Computed values

Crystal, System, Functional, Remark, Result
adsorbed CH₃CH₂I on Ru(0001) with preadsorbed F at 11.8 atoms/nm², simulation cell of 1.02 nm² in the surface plane, rev-vdW-DF2, this method missed its lab check on clean surfaces, adsorption energy (negative if bound) -1.37 eV; change in adsorption energy from the clean surface (positive if weaker) 0.06 eV
Si2Cl6 adsorbed on Ni/Si-terminated NiSi(111) precovered with 1.9 Me-amd per nm², "1.54 nm² cell, Me-amd: N,N'-dimethylacetamidinate", RPBE//rev-vdW-DF2, the same calculation in rev-vdW-DF2 missed its lab check on clean surfaces; the search may have missed a lower arrangement of the layer, adsorption energy (negative if bound) 0.61 eV
Rh(acac)(CO)2 adsorbed on Rh(211) precovered with 7.3 CO per nm², "1.78 nm² cell, acac: acetylacetonate", rev-vdW-DF2, this method missed its lab check on clean surfaces, adsorption energy (negative if bound) -2.35 eV
AsH₃ adsorbed on GaN(0001) with OH on 3/4 of the top Ga atoms and H₂O on the remaining 1/4, "non-dissociative adsorption, θ = 0.95 nm⁻²", ωB97M-V//r²SCAN+rVV10, "not checked against measurements; the slab has an unscreened polarization field; the surface is metastable, as it has a lower form", adsorption energy (negative if bound) -0.23 eV
"NF3 adsorbed on hydroxylated monoclinic HfO2(001), with 7.6 bridging OH per nm²", "coverage 0.95 per nm², intact", ωB97M-V//r²SCAN+rVV10, "not checked against measurements; at best metastable, as a reacted form is lower in r2SCAN+rVV10", adsorption energy (negative if bound) -0.38 eV
"atomic I on IrSi(011), Si termination, axis convention b < a < c, precovered by 8.9 Cl per nm²", simulation cell of 1.57 nm² in the surface plane, RPBE//rev-vdW-DF2, the same calculation in rev-vdW-DF2 missed its lab check on clean surfaces, adsorption energy (negative if bound) -0.94 eV; change in adsorption energy from the clean surface (positive if weaker) 1.20 eV
SiHCl₃(ads) on Mo₃Si(110) with Si termination and a precoverage of 8.9 Si/nm², simulation cell of 1.35 nm² in the surface plane, optB88-vdW//rev-vdW-DF2, the same calculation in rev-vdW-DF2 missed its lab check on clean surfaces, adsorption energy (negative if bound) -0.60 eV
SiI3N(CH3)2 adsorbed on Si/Ti-terminated Ti5Si3(0001), -, r²SCAN+rVV10//rev-vdW-DF2, "the same calculation in rev-vdW-DF2 missed its lab check; run without spin, with rev-vdW-DF2's change with spin added; the program warned about an electronic state", "adsorption energy (negative if bound) -2.03 eV; formation energy (against CH4(g), NH3(g), SiH4(g), HI(g) and H2(g)) -2.56 eV"
SiH₃N(CH₃)₂ adsorbate on the Si termination of NbSi₂(101̄2) with an existing N(CH₃)₂ adlayer (3.9 N(CH₃)₂ nm⁻²), simulation cell of 1.53 nm² in the surface plane, r²SCAN+rVV10//rev-vdW-DF2, the same calculation in rev-vdW-DF2 missed its lab check on clean surfaces; an adsorbed state may be short-lived, adsorption energy (negative if bound) -0.41 eV
Hf(NEtMe)4 adsorbed on bare GaAs(110), "non-dissociative adsorption, θ = 0.55 nm⁻²", rev-vdW-DF2//r²SCAN+rVV10, the same calculation in r2SCAN+rVV10 missed its lab check, adsorption energy (negative if bound) -1.35 eV
Al(dmap)I2 adsorbed on Al/Cu-terminated θ-CuAl2(101), dmap: 1-dimethylamino-2-propoxide, RPBE//rev-vdW-DF2, "the same calculation in rev-vdW-DF2 missed its lab check; some starts fell apart, so it may be short-lived", "adsorption energy (negative if bound) 0.10 eV; formation energy (against Al(s), CH4(g), H2O(g), NH3(g), HI(g) and H2(g)) 2.48 eV"
"dicobalt hexacarbonyl tert-butylacetylene adsorbed on Si(100)-(2×1), with one NH2 and one H on each dimer, and every NH2 on the same side of the row", "non-dissociative adsorption, θ = 0.42 nm⁻²", rev-vdW-DF2//r²SCAN+rVV10, not checked against measurements, adsorption energy (negative if bound) -0.65 eV
WO₂F on Si-terminated tetragonal WSi₂(112) with 4.8 preadsorbed O atoms per nm², simulation cell of 1.24 nm² in the surface plane, rev-vdW-DF2, this method missed its lab check on clean surfaces; the surface itself rearranges, adsorption energy (negative if bound) -4.29 eV; change in adsorption energy from the clean surface (positive if weaker) 0.33 eV
"HBr adsorbed on fluorinated hexagonal La2O3(0001), with 15.0 F per nm²", "coverage 0.83 per nm², intact", ωB97M-V//r²SCAN+rVV10, "not checked against measurements; one of several forms of this termination; the surface is metastable, as it has a lower form; at best metastable, as a reacted form is lower in r2SCAN+rVV10", adsorption energy (negative if bound) -0.37 eV
Al(CH3)2Cl adsorbed on Al/Sc-terminated Al3Sc(111) precovered with 4.3 N(CH3)2 per nm², 1.16 nm² cell, optB88-vdW//rev-vdW-DF2, "the same calculation in rev-vdW-DF2 missed its lab check on clean surfaces; the surface itself rearranges; the layer rearranges into a higher form than its reference, and a lower one may exist; an adsorbed state may be short-lived", adsorption energy (negative if bound) -1.41 eV; change in adsorption energy from the clean surface (positive if weaker) 0.07 eV
Ti(CH₃)Cl₃ adsorbed on Al-terminated γ-TiAl(110) precovered with 8.8 H per nm², simulation cell of 1.37 nm² in the surface plane, RPBE//rev-vdW-DF2, the same calculation in rev-vdW-DF2 missed its lab check on clean surfaces, adsorption energy (negative if bound) -1.36 eV; change in adsorption energy from the clean surface (positive if weaker) -0.23 eV
Zr(NMe2)4 adsorbed on bare β-Si3N4(0001), "non-dissociative adsorption, θ = 0.67 nm⁻²", RPBE-D3//r²SCAN+rVV10, "not checked against measurements; partly dissociated, with a bond stretched by over 18%; the surface is metastable, as it has a lower form", adsorption energy (negative if bound) -7.56 eV
(CH₃)₃CNH₂(ads) on CO-precovered Ir(111) with a CO areal density of 7.8 × 10^14 cm⁻², simulation cell of 1.03 nm² in the surface plane, RPBE//rev-vdW-DF2, "the same calculation in rev-vdW-DF2 missed its lab check on clean surfaces; the layer rearranges into a higher form than its reference, and a lower one may exist", adsorption energy (negative if bound) 1.14 eV; change in adsorption energy from the clean surface (positive if weaker) 1.56 eV
"O₂-adsorbed hydroxylated m-ZrO₂ (001) surface, 7.5 bridging OH groups/nm²", "non-dissociative adsorption, θ = 0.93 nm⁻²", r²SCAN+rVV10, not checked against measurements, adsorption energy (negative if bound) -0.22 eV
Al(C₂H₅)₃(ads) on Al₃Ti(110) with Al termination and a precoverage of 17.1 Al/nm², simulation cell of 1.4 nm² in the surface plane, optB88-vdW//rev-vdW-DF2, the same calculation in rev-vdW-DF2 missed its lab check on clean surfaces, adsorption energy (negative if bound) -1.06 eV
"aniline adsorbed on 4H-SiC(000-1), with one H on each top C atom", "non-dissociative adsorption, θ = 1.02 nm⁻²", ωB97M-V//r²SCAN+rVV10, not checked against measurements, adsorption energy (negative if bound) -0.62 eV
HCOOH(ads) on CH₂CHCH₂-precovered Mo(110) with a CH₂CHCH₂ areal density of 2.7 × 10^14 cm⁻², simulation cell of 1.12 nm² in the surface plane, r²SCAN+rVV10//rev-vdW-DF2, the same calculation in rev-vdW-DF2 missed its lab check on clean surfaces, adsorption energy (negative if bound) -1.74 eV; change in adsorption energy from the clean surface (positive if weaker) 0.19 eV
SiH3CH3 adsorbed on Co/Si-terminated CoSi(100) precovered with 13.7 Si per nm², 1.17 nm² cell, optB88-vdW//rev-vdW-DF2, the same calculation in rev-vdW-DF2 missed its lab check on clean surfaces, adsorption energy (negative if bound) -0.41 eV
adsorbed CH₃CH₂CH₃ on Co/Si-terminated CoSi₂(110), -, RPBE//rev-vdW-DF2, the same calculation in rev-vdW-DF2 missed its lab check, adsorption energy (negative if bound) 0.15 eV; formation energy (against CH4(g) and H2(g)) 1.75 eV
atomic Cl adsorbed on Si-terminated C54-TiSi2(111) precovered with 5.9 I per nm², simulation cell of 1.36 nm² in the surface plane, r²SCAN+rVV10//rev-vdW-DF2, the same calculation in rev-vdW-DF2 missed its lab check on clean surfaces; the surface itself rearranges; the layer has a lower arrangement that the search missed, adsorption energy (negative if bound) -3.24 eV; change in adsorption energy from the clean surface (positive if weaker) 0.08 eV
C₂H₆ adsorbed on hydroxylated β-Ga₂O₃(010) with 5.8 terminal OH and 5.8 bridging OH per nm², "non-dissociative adsorption, θ = 0.73 nm⁻²", ωB97M-V//r²SCAN+rVV10, not checked against measurements, adsorption energy (negative if bound) -0.35 eV
PtF6 adsorbed on Si-terminated PtSi(011) (axes b < a < c) precovered with 3.8 N(CH3)2 per nm², 1.58 nm² cell, r²SCAN+rVV10//rev-vdW-DF2, "the same calculation in rev-vdW-DF2 missed its lab check on clean surfaces; includes a transfer of charge that depends on the cell, and is probably overstated; an adsorbed state may be short-lived; only a state on top of the layer, and a chemisorbed one may have been missed", adsorption energy (negative if bound) -4.04 eV
Mo(CO)₆ on unpassivated AlN(101̄0), "non-dissociative adsorption, θ = 1.08 nm⁻²", ωB97M-V//r²SCAN+rVV10, not checked against measurements; a bond of the surface opens, adsorption energy (negative if bound) -3.40 eV
Ni(acac)2 adsorbed on Al/Ni-terminated NiAl(110) precovered with 1.2 acac per nm², "1.64 nm² cell, acac: acetylacetonate", rev-vdW-DF2, this method missed its lab check on clean surfaces, adsorption energy (negative if bound) -2.22 eV; change in adsorption energy from the clean surface (positive if weaker) -0.45 eV
AlClI2 adsorbed on Al-terminated Ni2Al3(10-11), -, rev-vdW-DF2, this method missed its lab check, "adsorption energy (negative if bound) -2.85 eV; formation energy (against Al(s), HCl(g), HI(g) and H2(g)) -5.65 eV"
MoCl₅ on the clean rutile TiO₂(110) surface, "non-dissociative adsorption, θ = 0.87 nm⁻²", ωB97M-V//r²SCAN+rVV10, "not checked against measurements; depends on the slab's thickness; at best metastable, as a reacted form is lower in r2SCAN+rVV10", adsorption energy (negative if bound) -1.06 eV
RhF6 adsorbed on Si-terminated MnP-type RhSi(011) (axes b < a < c) precovered with 7.6 CH3 per nm², simulation cell of 1.58 nm² in the surface plane, rev-vdW-DF2, "this method missed its lab check on clean surfaces; the layer rearranges into a higher form than its reference, and a lower one may exist; the search may have missed a lower arrangement of the layer", adsorption energy (negative if bound) -4.78 eV